Simulation summary

Within LDA, Mn substituting for Ti in TiTaW2Mo4 (R-3m) (1 in 4) (remark: doubtful: the k-mesh, or the interpolation on it, may be too coarse) is found to have a density of states within about 0.4 eV of the Fermi level of 0.599 states/eV per atom.
Within revPBE, a neutral vacancy on the N sublattice (v_N) (site 1 of 2) in hexagonal V2N (27-atom simulation cell) is found to have a density of states within about 0.4 eV of the Fermi level of 0.669 states/eV per atom.
Within vdW-DF-C09, Al4ZrBaSi3Ge (Pm, #6) (remark: doubtful: the k-mesh, or the interpolation on it, may be too coarse) is found to have a density of states within about 0.4 eV of the Fermi level of 0.366 states/eV per atom.
layered perovskite MoSr2O4 (I4/mmm, #139) was studied in PBEsol+U, where its density of states within about 0.4 eV of the Fermi level equals 0.358 states/eV per atom.
Within r²SCAN, a neutral N vacancy (site 1 of 4) in Al3N2P (P3m1) (36-atom cell) is found to have a density of states within about 0.4 eV of the Fermi level of 0.124 states/eV per atom.
TaHfSSe3 (Cm, #8) was studied in rev-vdW-DF2, where its density of states within about 0.4 eV of the Fermi level equals 0.350 states/eV per atom.
Ta3Nb2VN6 (P321) was studied in PBE, where its density of states within about 0.4 eV of the Fermi level equals 0.162 states/eV per atom.
TiWSiGe (Pmm2, #25) was studied in r²SCAN, where its density of states within about 0.4 eV of the Fermi level equals 0.409 states/eV per atom.